DFT results

Within PET-MAD (a learned potential), a Σ5(310) grain boundary in Mo with O in hole 1, in a 2-fold cell is found to have a segregation energy per defect of -1.98 eV, a specific grain-boundary energy of 0.63 J/m^2 and an excess volume per unit area of 0.299 Å.
Se for Si in plane 5 (site 8, with 4 Si as neighbours) at a contact of amorphous Ti0.50Si0.50 on Si, wide sample 1 was studied in r2SCAN, where its dopant-induced volume change equals 1.80 Å³, its residual energy after dopant removal equals 0.00049 eV and its magnitude of the residual volume change after removing the dopant equals 0.26 Å³.
a-Ti0.50(Si,Ge)0.50/Si0.5Ge0.5 (wide contact sample 3, dopant: S on Ge, plane 5, site 8, NN: 1 Ge, 3 Si) was studied in r²SCAN (VASP, unrelaxed), where its energy change on segregation from the bulk equals -0.51 eV and its ΔΦBn equals -0.557 eV.
Within HSE06 with spin–orbit coupling, As for Si in plane 2 (site 1, with 4 Si as neighbours) at a contact of amorphous Mo0.33Si0.67 on Si, sample 4 is found to have an energy change on segregation from the bulk of -0.89 eV and a ΔΦBn of -0.372 eV.